compound	symmetry	system	method	remark	result	experimental value
SrV₂O₅	Pmmn, no. 59	-	r2SCAN	-	largest on-site spin moment 0.766 Bohr magnetons	-
Ti2ZrCoRh2	I4mm	-	PBEsol	doubtful	largest on-site spin moment 0.245 Bohr magnetons	-
Ta₂O₅	Pmmn, no. 59	Ge dopant on an O site (Ge_{O}) (site 1 of 3), 10% Ge doping	PBEsol	-	largest on-site spin moment 0.000 Bohr magnetons	-
Hf7CrZn4N4	Cm	-	HSE06	-	largest on-site spin moment 2.642 Bohr magnetons	-
Fe₇Co	I4/mmm, no. 139	(100) facet, film thickness 4.0 Å	HSE06	-	largest on-site spin moment 3.204 Bohr magnetons	-
HfFe2Ge	Fm-3m	(110) surface, 8.4 Å film	PBEsol	doubtful	largest on-site spin moment 0.748 Bohr magnetons	-
AgNiO₂	C2/c, no. 15	(001) facet, film thickness 7.4 Å	r2SCAN	-	largest on-site spin moment 0.912 Bohr magnetons	-
Fe₂P₂O₇	C2/m, no. 12	(010) facet, film thickness 11.9 Å	HSE06	-	largest on-site spin moment 3.553 Bohr magnetons	-
Na₂Li₃RuO₄	C2, no. 5	-	HSE06	-	largest on-site spin moment 2.339 Bohr magnetons; excess enthalpy over a mechanical mixture of C2/m Li₅RuO₄ and C2/m Na₅RuO₄ 44.88 meV/atom	-
FeSO₄	Pmn2₁, no. 31	-	MGGAC	not the ground state	largest on-site spin moment 3.732 Bohr magnetons	FeSO4 (CrVO4 type, Cmcm): ordered moment = 4.1 μB (for Fe)
Rb₂RuCl₄Br₂	I4/mmm, no. 139	(100) facet, film thickness 7.1 Å	r2SCAN	-	largest on-site spin moment 1.457 Bohr magnetons	-
fluorite-type AmO₂	-	-	r2SCAN	-	largest on-site spin moment 5.321 Bohr magnetons	-
BaFeS₂O₈	P3̄, no. 147	-	PBEsol	-	largest on-site spin moment 3.491 Bohr magnetons	-
Zr₂MoO₆	C2/m, no. 12	-	LDA	-	largest on-site spin moment 0.966 Bohr magnetons	-
naquite (FeSi)	-	Bi dopant on a Si site (Bi_{Si}), 1/16 substitution	LDA	-	largest on-site spin moment 0.196 Bohr magnetons	-
Li₂UBr₆	C2/m, no. 12	(110) facet, film thickness 11.4 Å	r2SCAN+SOC	-	largest on-site spin moment 1.989 Bohr magnetons; maximum on-site orbital magnetic moment (absolute value) 1.013 Bohr magnetons	-